| Crystal | Space group | Case | Theory | Remark | Result |
|---|---|---|---|---|---|
| VS2 | R-3m | - | MACE-MPA-0 (machine-learned potential) | doubtful: it includes the strain energy of another functional's geometry | formation energy from the elements -0.8 eV per atom |
| C7H4NiO2S7 | C2/c | at 1 GPa | r2SCAN+D3(BJ) | without LO-TO splitting | top zone-centre optical mode 3146 cm⁻¹ |
| Hf2FePdP2 | P-4m2 | - | DFT-PBEsol | - | formation energy from the elements -0.9 eV per atom |
| Sn4S3SeTe4 | P3m1 | - | rev-vdW-DF2 | - | cell volume per atom 27 Å3/atom |
| CrB-type tungsten monoboride | - | -1.6% uniaxial strain along [010] | DFT-PBEsol | - | DOS near EF (about ±0.2 eV) 0.386 states/eV per atom; mean Fermi speed 6.671 10⁵ m/s; E_strain 3.206 meV atom⁻¹; uniaxial normal stress (compression negative) -6.674 GPa |
| HfMn2Ga5 | I4/mmm | spins ferromagnetic | DFT-r2SCAN | - | DOS near EF (about ±0.4 eV) 0.348 states/eV per atom; spin polarization around the Fermi energy -15.62 %; maximum atom-resolved spin moment 3.299 Bohr magnetons |
| cubic perovskite TlNiF3 | - | - | DFT-HSE06 | - | electron effective mass 0.76 mₑ |
| SnSbO4 | I-4m2 | on the lattice of SnBiO4 | optB88-vdW | - | DOS near EF (about ±0.2 eV) 0.238 states/eV per atom |
| W3TaB4 | Amm2 | +3% biaxial strain in the (100) plane, other dimensions held | DFT-r2SCAN | - | DOS near EF (about ±0.2 eV) 0.336 states/eV per atom; E_strain 43.30 meV atom⁻¹; mean in-plane stress (negative in compression) 20.54 GPa |
| GeSi3C3Sn | P3m1 | -3% uniaxial strain along [0001] | WC | - | DOS near EF (about ±0.4 eV) 0.108 states/eV per atom |
| uranium trisilicide | Pm-3m | - | LDA (VWN) | - | DOS near EF (about ±0.2 eV) 0.777 states/eV per atom; mean Fermi speed 4.348 10⁵ m/s |
| Ba2Mg6In | P-3m1 | - | DFT-r2SCAN | - | mass density 3.255 g/cm³; average nearest-neighbor distance ⟨dNN⟩ 3.177 Å; lattice parameter a 6.571 Å; cell parameter along the c axis 7.303 Å; average nearest-neighbor distance at the 5-coordinate Mg site 3.128 Å |